Calculated properties

crystal; space group; system; functional; remark; result
isolated neutral S–Y atom pair; -; state: lowest found, energy reference: free atoms; scalar-relativistic ωB97M-V; not checked against measurements; "two-body interaction energy at 1.1 Å separation 78.22 eV; two-body interaction energy at 1.2 Å separation 50.98 eV; two-body interaction energy at 1.3 Å separation 33.28 eV; two-body interaction energy at 1.4 Å separation 21.03 eV; two-body interaction energy at 1.5 Å separation 12.53 eV; two-body interaction energy at 1.6 Å separation 6.439 eV"
otherwise clean GaN(10-10); -; "reaction Ga(CH3)2* → GaCH3* + CH3* (decomposition of an adsorbed fragment; the group's CH3 moves to a surface Ga atom that is three or more bonds from its site, and its Ga atom bonds to a surface N atom that is two bonds from its site) at two bonded surface atoms (Ga-H and N-Ga(CH3)2), 1.32 nm² cell"; RPBE//r2SCAN+rVV10; r2SCAN+rVV10 missed its lab check on barriers; "activation energy Ea 0.32 eV; reverse barrier 0.52 eV"
gas-phase reaction WO2Cl2 + NH3 → WO2Cl(NH2) + HCl; -; -; PBE0-D3(BJ); -; "modulus of the imaginary harmonic frequency of the transition structure 491 1/cm; d(N-H) of the breaking bond in the transition state 1.439 Å; d(W-Cl) of the breaking bond in the transition state 3.076 Å; interatomic distance between chlorine and hydrogen in the transition state, for the bond that forms 1.437 Å; interatomic distance between tungsten and nitrogen in the transition state, for the bond that forms 2.034 Å"
the gas-phase reaction LaFCl2 → LaCl2 + F; -; -; a collision-limit estimate on PBE0-D3(BJ); not checked against measurements; "log10(k∞,max/s⁻¹) at 200 °C -55.3; log10(k∞,max/s⁻¹) at 300 °C -42.8; log10(k∞,max/s⁻¹) at 400 °C -34.0"
Pt(111) with a terrace F coverage of 3.7 nm⁻²; -; etch step *PtF + *F → PtF2(g) (the Pt is an adatom, and takes F from the terrace), A = 1.07 nm² per surface cell; rev-vdW-DF2//r2SCAN+rVV10; "not checked against measurements; its electronic state is in doubt; the open-shell product is less sure"; "ΔE_rxn including desorption of the products 2.40 eV; desorption energy of the gas-phase product from its most stable adsorbed configuration found 2.66 eV"
InGaZnO4 in a low-density amorphous state at 5.53 g/cm³; -; "Ga atom (bonded to 4 O; 3.59 Å from the defect) at an O vacancy (charge 0; the missing O was bonded to 3 In; nearest metals In at 1.8 Å, In at 2.3 Å, In at 2.3 Å, Ga at 3.6 Å and Zn at 3.6 Å)"; r2SCAN; "such values missed their lab check; a learned potential made the glass"; "nuclear quadrupole coupling constant C_Q of ⁷¹Ga -11.9 MHz; quadrupolar asymmetry parameter ηQ 0.45"
one Sb atom on free-standing monolayer 1T-ZrS2 with one S vacancy in the upper face; -; where it lands from below; r2SCAN+rVV10; the spin state depends on the k-mesh; "Hirshfeld moment on Sb 0.01 μ_B; total spin magnetic moment 1 μ_B"
wurtzite AlN; P63mc; As on N's site, charge +3, spin 1/2, about C1 symmetry, nucleus: As with 1 N at 1.97 Å and 4 Al at 2.28 to 2.53 Å, part of the defect and with the most spin; HSE06; "the isotropic part lacks core polarization; in a test radical the isotropic part was over 25% off the all-electron value"; "⁷⁵As isotropic hyperfine coupling constant a_iso -60.7 MHz; ⁷⁵As anisotropic hyperfine constant b (A∥ = a + 2b) 213 MHz"
low-cristobalite SiO2(101) carrying 4.9 single silanol (≡Si–OH) sites per nm²; -; "etch step (*O)3Hf(OH) + HCl(g) → (*O)3HfCl + H2O(g) (HCl replacing OH; Hf in place of the reacting Si atom), 1.63 nm² slab model"; r2SCAN+rVV10; the saddle covers only a later part of the step; "Hf-Cl distance at the transition state (a bond that the reaction forms) 2.38 Å; O-H distance at the transition state (a bond that the reaction forms) 0.97 Å; scissile Cl–H bond length in the transition structure 3.44 Å; scissile Hf–O bond length in the transition structure 3.48 Å"
CoSi (cobalt monosilicide); P2_13, No. 198; random distribution of interstitial nitrogen, N_defects/N_sites = 12.0/100, static ions, directional average; LDA + Kubo-Greenwood on PBEsol geometries; "not checked against measurements; unreliable and perhaps mostly an artifact, as the method gives even the perfect crystal a sizable resistivity; the host has few or slow carriers, so it may be off severalfold; run without spin, though such a defect may be magnetic; not fully relaxed"; "ρ0 337 micro-ohm cm; ρ_res/c (c = defect concentration) 28 μΩ cm per % of sites"
the gas-phase dissociation nPrCOOH → CH2C(O)OH + C2H5; -; parent molecule: butyric acid; CCSD(T)//ωB97X-D3(BJ); not checked against measurements; bond strength (BDE, 0 K) 3.64 eV
Ba2Bi; I4/mmm; r2SCAN structure; r2SCAN; without dispersion, so weakly bound layers or chains may lie too far apart; average Fermi velocity 3.76 ×10⁵ m/s
HNMe2 adsorbed on Si(100)-(2×1), with one H on each dimer atom; -; coverage 0.85 per nm², intact; r2SCAN+rVV10; -; "net Bader charge of the adsorbate 0.01 e; adsorption-induced vacuum level shift -0.33 eV"
monoclinic HfO2; P21/c; F on O's site next to interstitial H, charge +1, spin 1/2, on the O site with 3 Hf at a mean 2.08 Å, about C1 symmetry, nucleus: Hf with 7 O at 2.06 to 2.25 Å, 3.2 Å from the atom with the most spin; PBEsol on HSE06 geometries; this charge is never the stable one; integrated spin magnetization in the atom's Voronoi volume 0.135 electrons
β-silicon nitride; -; interstitial O atom adjacent to a Si vacancy (O_i–V_Si), q = +3, S = 1/2, approximately C1 symmetry; DD-PBE0 on HSE06 geometries; -; "total spin population on the N atoms 0.89 electrons; total spin population on the O atoms 0.05 electrons; total spin population on the Si atoms 0.05 electrons"
bixbyite indium oxide; -; Mg dopant on an In site adjacent to a F dopant on an O site (Mg_In–F_O), charge +1, spin 1/2, on the In site with 6 O at a mean 2.18 Å, about C1 symmetry, nucleus: O with 2 In at 2.19 to 2.29 Å and 1 Mg at 2.22 Å, with the most spin; DD-PBE0 on HSE06 geometries; -; "¹⁷O hyperfine coupling (Axx + Ayy + Azz)/3 -41.8 MHz; ¹⁷O axial hyperfine parameter b with A∥ = a + 2b -119 MHz; ¹⁷O CQ -14.0 MHz; integrated spin magnetization in the atom's Voronoi volume 0.802 electrons"